First-principles data

monoclinic POFCl2 in P2_1/c by MACE-MPA-0+D3(BJ) (machine-learned potential) => mean atomic volume 22.3 Å3/atom
hexagonal ordered Rb0.5Na0.5ScS2 in P-6m2 by HLE17 => reciprocal of the direction-averaged inverse hole effective mass 0.717 m₀
SnCd2SSe2 in P3m1 by r²SCAN-L => E_form -0.57 eV atom⁻¹
orthorhombic ordered Mo0.5W0.5GeSi in Cmmm by PET-OMAD-S (machine-learned potential) => incompressibility 195 GPa
NaIBr2 in R-3m by DD-RSH-CAM => calculated Eg 3.34 eV
rhombohedral LiTaS3 in R3c by r²SCAN+D3(BJ)-ATM => E_form -1.22 eV atom⁻¹
Co2AgGa2 in P-3m1 by DFT (r2SCAN) => theoretical density 8.113 g/cc, average nearest-neighbor distance 2.440 Å, a 4.231 Å, unit-cell parameter c 4.822 Å, avg. NN distance at the Co site (8 neighbors) 2.530 Å
monoclinic ordered Ga0.8Al0.2As0.4Sb0.6 in Cm by r²SCAN+rVV10 => average electron effective mass 0.05 m₀